First-principles data

Ta<sub>6</sub>NaC<sub>6</sub> (I4/mmm) by DFT (r2SCAN) -> total magnetic moment per atom 0.00 μ_B/atom
Cu2ZnSiS4 (Pc), interstitial H by the study of a defect (r2SCAN, against HSE06's band edges) -> E<sub>f</sub>(defect) at E<sub>F</sub> = (E<sub>V</sub> + E<sub>C</sub>)/2 for the most favorable chemical potentials 1.86 eV
VTaCa<sub>2</sub>O<sub>6</sub> (P2<sub>1</sub>/c) by hybrid DFT (HSE06) -> calculated minimum direct band gap 2.75 eV, mass density 5.83 g/cm3, E<sub>hull</sub> (compound itself excluded from the hull) -27 meV per atom
LaMg2TaN4 (I-42m) by DFT (r2SCAN) -> mass density 6.31 g/cm3, E<sub>hull</sub> (compound itself excluded from the hull) 40 meV per atom, atomisation energy per atom 5.64 eV per atom
Ni2FeSbO6 (R3) by hybrid DFT (HSE06) -> maximum on-site magnetic moment 4.01 μB, saturation magnetic polarisation J<sub>s</sub> 0.00 T, energy of the lowest non-ferromagnetic order relative to the ferromagnetic state -25 meV per magnetic atom
Ni7OsO8 (Fmm2) by r2SCAN+U -> total magnetic moment per atom 0.00 μ_B/atom
radium carbonate (Pmmn), (100) surface by r2SCAN+rVV10 -> surface energy 0.49 J m⁻²
Nb<sub>2</sub>HfO<sub>6</sub> (P4<sub>2</sub>/mnm) by DFT (r2SCAN) -> mass density 7.01 g/cm3, E<sub>hull</sub> (compound itself excluded from the hull) 78 meV per atom, atomisation energy per atom 7.08 eV per atom
Na2Lu4Si8PN17 (Cm) by DFT (r2SCAN) -> electronic part of the relative permittivity at the r²SCAN level 4.42
Cd<sub>4</sub>SeS<sub>3</sub> (Pmn2<sub>1</sub>) by hybrid DFT (HSE06) -> calculated minimum direct band gap 2.01 eV, calculated fundamental gap including spin–orbit effects 1.95 eV
Ga<sub>2</sub>MgSiP<sub>4</sub> (I-42m) by DFT (r2SCAN) -> total magnetic moment per atom 0.00 μ_B/atom
Sr<sub>23</sub>SiO<sub>24</sub> (Pm) by hybrid DFT (HSE06) -> calculated electronic band gap 1.99 eV
NiMg<sub>4</sub>Cu<sub>4</sub>O<sub>9</sub> (C2/m), (80-1) surface by DFT (r2SCAN) -> ionisation energy 4.85 eV
VCr<sub>3</sub>AlLiO<sub>8</sub> (R3m) by r2SCAN+U -> formation energy per atom -2.59 eV per atom
ZrSiO4 (I41/amd) by PBE0 -> total magnetic moment per atom 0.00 μ_B/atom
Ga<sub>3</sub>Ni<sub>5</sub>Ba (Pmma) by DFT (r2SCAN) -> total magnetic moment per atom 0.00 μ_B/atom